First-principles data

According to PBEsol ΔSCF on r²SCAN+rVV10 geometries, a C atom (in C8H21HfN2O2; bonded to 3 H and C; one of 2 alike) of the adsorbed product of the step O-Hf(NEtMe)3* + glycol → O-Hf(NEtMe)2(OCH2CH2OH)* + HNEtMe (earlier: Hf(NEtMe)4 binds at O-H and loses NEtMe as HNEtMe) on OH-terminated α-cristobalite SiO2(101) bearing 4.9 single Si–OH groups per square nanometer (adsorbate coverage of 0.61 per nm²) (remark: its lab check passed, but had no case like this; the product may have lower forms) has a C 1s BE (vs. E_vac of the adsorbate-free surface, one-point calibration to experiment) of 289.90 eV. At the RPBE ΔSCF on r²SCAN+rVV10 geometries level, a C atom (in CH3; bonded to 3 H, and to 3 Ru of the surface; one of 2 alike) of reacted GaMe3 (split into CH3Ga (on Ru) and 2 × CH3 (on Ru)) on bare Ru(0001) (coverage 0.99 per nm²) (remark: its lab check passed, but had no case like this; other products may be lower) shows a C 1s core-level binding energy (CLBE, Fermi-level reference, aligned to one measured peak) of 284.22 eV. According to r²SCAN ΔSCF on r²SCAN+rVV10 geometries, a C atom (in C4H4S; bonded to H and C, and to 2 Rh of the surface) of reacted thiophene (rearranged) on clean Rh(111) (adsorbate coverage of 1.01 per nm²) (remark: its lab check passed, but had no case like this; other products may be lower) has a C 1s core-level binding energy (CLBE, Fermi-level reference, aligned to one measured peak) of 283.49 eV. At the r²SCAN ΔSCF on r²SCAN+rVV10 geometries level, a C atom (bonded to H and 2 C, and to Si and Co of the surface; one of 6 alike) of intact adsorbed benzene on adsorbate-free (111) surface of CoSi2 with Si/Co/Si as its top three atomic layers (adsorbate coverage of 0.91 per nm²) (remark: its lab check passed, but had no case like this) shows a C 1s core-level binding energy (CLBE, Fermi-level reference, aligned to one measured peak) of 284.82 eV. At the HSE06 ΔSCF on r²SCAN+rVV10 geometries level, a C atom (in C5H8O2; bonded to H and 2 C) of reacted acetylacetone (enol) (inserted into a surface Si-Si bond) on NH2/H-terminated Si(100)-(2×1) (one of each per dimer, all NH2 on the same side of the dimer row) (adsorbate coverage of 0.85 per nm²) (remark: other products may be lower) shows a C 1s BE (vs. E_vac of the adsorbate-free surface, one-point calibration to experiment) of 288.26 eV. At the r²SCAN ΔSCF on r²SCAN+rVV10 geometries level, a C atom (in C4H10Ga; bonded to 2 H, C and Ga; one of 2 alike) of reacted GaEt3 (split into C4H10Ga (on Al and Ni) and C2H5 (on Al and Ni)) on bare (110) face of NiAl (adsorbate coverage of 1.08 per nm²) (remark: its lab check passed, but had no case like this; other products may be lower) shows a C 1s core-level binding energy (CLBE, Fermi-level reference, aligned to one measured peak) of 283.35 eV. According to PBEsol ΔSCF on r²SCAN+rVV10 geometries, a C atom (bonded to H, N and C; C-N 1.35 Å, C-C 1.40 Å) of intact adsorbed pyrrole on bare alpha-Al2O3 (0001) (adsorbate coverage of 0.73 per nm²) has a C 1s BE (vs. E_vac of the adsorbate-free surface, one-point calibration to experiment) of 291.00 eV. According to RPBE ΔSCF on r²SCAN+rVV10 geometries, a C atom (bonded to O, and to Ru of the surface) of intact adsorbed CO on bare (110) face of RuAl (adsorbate coverage of 1.00 per nm²) (remark: its lab check passed, but had no case like this) has a C 1s core-level binding energy (CLBE, Fermi-level reference, aligned to one measured peak) of 285.49 eV.